DFT (PBEsol) run on diffusion of the Si vacancy along the (114)[1-10] symmetric tilt grain boundary in C11b WSi2 (remark: not checked against measurements) finished: E_segr vs the same defect in bulk WSi2 (<0 = bound) = -1.70 eV
r2SCAN meta-GGA run on Zn2SnO4 (P4122) with Sb on 3.12% of the Zn sites (7.7×10²⁰ cm⁻³), periodic array of neutral dopants, site beside 4 O, at the undoped r2SCAN lattice, site symmetry 2, no spin-orbit coupling (remark: not checked against measurements) finished: Ē(Sb p, CB) − E_VBM = 4.78 eV, bottom of the Sb p level in the conduction band (above the valence band edge) = 4.54 eV, upper bound of the Sb p resonance in the conduction band above the VBM = 5.04 eV, electron occupancy of the resonant Sb p level in the conduction band = 0.0 %, share on Sb of the Sb p level in the conduction band = 32 %
DD-r2SCAN run on HfZrO4 (Pc), Mg on the Hf site neighboring the H interstitial (Mg_Hf–H_i), net spin 1 μB at charge +2 and 0 μB at charge +1, in a metastable form at charge +1 (remark: the host also self-traps holes; from an extrapolated curve; such barriers missed their lab check, and real ones can be far lower) finished: classical hole capture barrier at charge +1 from the configuration coordinate diagram = 0.02 eV, nonradiative hole capture barrier in the Marcus approximation, charge state +1 before capture = 0.03 eV
r2SCAN meta-GGA run on sigma-9 (221)[1-10] symmetric tilt grain boundary in bcc Mo containing Bi, one solute atom per 0.89 nm² (remark: only its sign was checked against measurements) finished: Rice-Wang change in work of separation per solute atom, solute at its most stable site on either fracture surface (negative if embrittling) = -2.95 eV, ΔW_sep (solute at its lowest-energy fracture-surface site) = -0.53 J m-2
HSE06 hybrid DFT run on GaAs, W interstitial (W_i), charge +1, spin 1/2, about C3v symmetry, nucleus: Ga with 4 As at 2.44 to 2.46 Å, 4.73 Å from the atom with the most spin, mean of 3 alike (remark: the isotropic part lacks core polarization) finished: gallium-69 hyperfine parameter along the principal axis of weakest coupling = 18.4 MHz, ⁶⁹Ga principal hyperfine coupling constant (second largest in magnitude) = 18.5 MHz, gallium-69 hyperfine parameter along the principal axis of strongest coupling = 22.8 MHz
r2SCAN meta-GGA run on NiAl (Pm-3m), Be on the Al site (Be_Al) finished: partial charge on beryllium from Bader analysis = 1.43 e, magnetic moment on the Be atom = 0 μ_B, shortest beryllium-nickel distance = 2.41 Å, shortest beryllium-aluminum distance = 2.85 Å
rev-vdW-DF2 run on β-Si3N4(0001) covered with NH2 (6.0 nm⁻²) and NH (6.0 nm⁻²), band of the symmetric N-H stretch of NH2 bonded to Hf (3 modes per cell) at the reacting site before the step N-H* + N-Hf(NH2)3* → (N)2Hf(NH2)2* + NH3 (earlier: HfCl4 binds at N-H and loses Cl as HCl, then NH3 replaces the grafted group's Cl with NH2, releasing HCl (three times)), 1.5 nm² cell (remark: not checked against measurements) finished: infrared intensity per cell for polarization perpendicular to the surface = 0.4 km/mol
r2SCAN+rVV10 run on Ca single atom on a free-standing 1H-MoTe2 monolayer with a single O-for-Te substitution in the top Te layer (remark: this method missed its lab check) finished: adsorption energy at the most stable site, relative to the isolated atom (positive = bound) = 3.06 eV, transition-state energy for penetration relative to the free atom = 0.45 eV, energy at the most stable site relative to bulk Ca = -0.83 eV, energy at the through-sheet saddle point with respect to bulk calcium = 2.68 eV, most favourable site energy, adatom on the perfect sheet taken as zero = -1.67 eV, saddle-point energy for permeation through the sheet, relative to an adatom on the pristine sheet = 1.84 eV